First-principles data

r2SCAN+rVV10 predicts that the reaction Ga-O + CH3OH → Ga-OCH3 + H-O of one molecule with one Ga-O bond in amorphous InGaZnO4 (at one 1.84 Å bond picked for a low transition state, with the attacked Ga bonded to 4 O, and the leaving O to 3 Ga at angles of 114° and 152° to the bond, in the product) (remark: a learned potential made the glass; other bonds change too; the attacked bond doesn't fully break) has a separation between the Ga under attack and the departing O of 2.03 Å, a distance of the molecule's oxygen atom from the attacked gallium atom of 2.01 Å, an O(molecule)–H(transferred) distance of 3.61 Å and a distance between the leaving-group oxygen and the transferring hydrogen of 0.99 Å.
RPBE//rev-vdW-DF2 predicts that the reaction Ni(CH2CHCH)* → Ni* + CH2CHCH* on Ni/Si-terminated NiSi(010) (axes b < a < c) has an intrinsic activation energy of the surface step, from the adsorbed reactant of 0.81 eV.
RPBE on rescaled r2SCAN geometries gives the O-P pair (interstitial O and P on Ru's site) in ruthenium metal (P6$_3$/mmc) (96-site supercell, 1.67 Å apart, sharing no host neighbours, O beside 3 Ru) (remark: not checked against measurements) a binding energy (positive for attraction) of 1.320 eV.
HSE06 gives a regular N atom near the interface of nitrided SiO2 on the polar faces of 4H-SiC (1.2 Å into the amorphous SiO2 from interface 1, the Si face, (0001), of 4H-SiC against nitrided SiO2, total charge +1, reaction: H in a bond of the channel → H on the interface's N) (remark: one path at one site in one model; not checked against measurements) a barrier for the forward reaction of 0.40 eV, a back-reaction barrier, E$_b$,rev of 2.24 eV and a reaction energy ΔE$_r$ (E$_{FS}$ − E$_{IS}$) of -1.85 eV.
a collision-limit estimate on ωB97M(2)//PBE0-D3(BJ) predicts that the gas-phase reaction Os(CO)4 → Os(CO)3 + CO (remark: not checked against measurements) has a maximum possible log10 k∞ at 200 °C, k∞ in s⁻¹ of -4.4, a maximum possible log10 k∞ at 300 °C, k∞ in s⁻¹ of -0.4 and a maximum possible log10 k∞ at 400 °C, k∞ in s⁻¹ of 2.4.
rev-vdW-DF2 gives an ordered monolayer of the phosphonic acid C11H26NO3P (R-PO(OH)2 → RPO3H* + H*, R = 11-aminoundecyl, H* on a surface anion) on bare (001) surface of the monoclinic polymorph of HfO$_2$ (3.79 molecules per nm², 1 per cell) (remark: this kind of calculation missed its lab check) a film thickness from the topmost atom of the uncoated substrate to the topmost atom of the monolayer, ignoring hydrogen of 11.8 Å.
RPBE//rev-vdW-DF2 predicts that the reaction Rh(cod)(Cp)* → Rh(cod)* + (Cp)* on Rh(211) precovered with 11.2 H per nm² (1.78 nm² cell, cod: 1,5-cyclooctadiene) (remark: an adsorbate's ring lies on the surface, and has nearly left its metal; the barrier may be too high, as the path starts above the reactants' lowest state; the reactant is unbound in this method, so this means little) has an intrinsic activation energy of the surface step, from the adsorbed reactant of 1.31 eV.
r2SCAN molecular dynamics predicts that the recoil ejection of Cl from the surface of 2D MoS$_2$ (one layer) with added Cl at 2.9 nm⁻² (kick along the outward normal to the Cl atom, which has 1 Cl-Mo bond to the surface and is outermost, 1.40 nm² cell at 0 K, one trajectory after a recoil of 3.439 eV) has an out-of-plane kinetic energy of the chlorine atom at 14 fs of 2.55 eV, an out-of-plane kinetic energy of the chlorine atom at 27.08 fs of 1.66 eV, an out-of-plane kinetic energy of the chlorine atom at 47.06 fs of 0.94 eV and an out-of-plane kinetic energy of the chlorine atom at 71.87 fs of 0.59 eV.
HSE06 on r2SCAN geometries predicts that interstitial In in amorphous Zr$_2$Al$_2$O$_7$ (charge +3, Fermi level at mid-gap, mean over cells' lowest sites) (remark: not checked against measurements; a learned potential made the glass) has a solution energy relative to a free indium atom of -2.22 eV.
r2SCAN+rVV10 predicts that the band of the umbrella of CH3 bonded to C (2 modes per cell) at the reacting site after the step Ru(dmbd)(CO)3 → Ru(dmbd)(CO)2* + CO (dmbd = 2,3-dimethylbutadiene) on (0001)-oriented β-Si$_3$N$_4$ with 6.0 NH$_2$ and 6.0 NH surface species per nm² (1.5 nm² cell) (remark: such values missed their lab check in r2SCAN+rVV10; the product may have lower forms) has a harmonic band position averaged over modes with intensities as weights of 1391 cm-1.
RPBE//rev-vdW-DF2 predicts that cyclo[CCHCHCHCH] adsorbed on Al/Ir-terminated IrAl(110) precovered with 4.9 AlCl per nm² (1.02 nm² cell) (remark: the same calculation in rev-vdW-DF2 missed its lab check on clean surfaces; the layer rearranges into a higher form than its reference, and a lower one may exist) has an E$_f$ (vs. CH$_4$(g), H$_2$(g)) of 7.95 eV and a shift in adsorption energy vs. the clean surface (positive if weaker) of 0.74 eV.
r²SCAN gives a free-standing 2.97 nm thick (111) film of OsSi (Pm-3m) (35 atomic layers, both faces Si-terminated) (remark: this method missed its lab check on elements' work functions) a WF of 5.11 eV.
harmonic transition-state theory on rev-vdW-DF2 predicts that decomposition of adsorbed Ir(CH$_2$CHCH$_2$)(CO)$_3$ to adsorbed Ir(CH$_2$CHCH$_2$)(CO)$_2$ and adsorbed CO on Ir(211) with 7.7 preadsorbed O atoms per nm² (1.82 nm² cell) (remark: this method missed its lab check on clean surfaces' barriers; an adsorbed state may be short-lived; it may split as it lands; may be too fast, as any rise to the separated fragments isn't counted) has a log10 of the forward rate constant in s⁻¹ at 200 °C of 13.0, a log10 of the forward rate constant in s⁻¹ at 300 °C of 13.0 and a log10 of the forward rate constant in s⁻¹ at 400 °C of 13.0.
HSE06 predicts that La$_{Zr}$-W$_{Hf}$ in HZO (Pc) (polar orthorhombic phase, Hf and Zr in alternate (001) planes, charge -1, spin 1, about C1 symmetry, nucleus: Hf with 7 O at 2.02 to 2.26 Å, 3.47 Å from the atom with the most spin) (remark: hardly checked against measurements for such a metal; the isotropic part lacks core polarization) has a hafnium-177 hyperfine interaction tensor eigenvalue closest to zero of 5.06 MHz, a ¹⁷⁷Hf A-tensor eigenvalue of intermediate magnitude of 5.38 MHz and a ¹⁷⁷Hf principal hyperfine coupling constant (largest in magnitude) of 6.00 MHz.
r²SCAN gives an O atom (bonded to 1 In and 2 Ga; 3.46 Å from the defect) at interstitial H (charge +1; as a hydroxyl; nearest metals Ga at 2.4 Å, Ga at 2.4 Å, In at 2.8 Å, In at 2.9 Å and Ga at 3.0 Å) in In-Ga-O in the amorphous phase (In:Ga at. ratio 1:1) (remark: such values missed their lab check; a learned potential made the glass; includes a lasting rearrangement of the glass) a ¹⁷O quadrupolar coupling constant C_Q of 6.43 MHz and a quadrupole asymmetry parameter η of 0.22.
PBEsol on HSE06 geometries gives Cl$_{O}$-Nb$_{Zr}$ in monoclinic zirconium oxide (P2$_1$/c) (charge -1, spin 1/2, on the O site with 3 Zr at a mean 2.09 Å, about C1 symmetry, nucleus: Cl with 1 Nb at 2.39 Å, 2 Zr at 2.45 to 2.61 Å and 3 O at 2.64 to 2.72 Å, part of the defect, 2.39 Å from the atom with the most spin) (remark: the isotropic part lacks core polarization; in a test radical the isotropic part was over 25% off the all-electron value) a Fermi contact term for ³⁵Cl of 0.87 MHz and a ³⁵Cl dipolar hyperfine constant T (A∥ = a$_{iso}$ + 2T) of -0.94 MHz.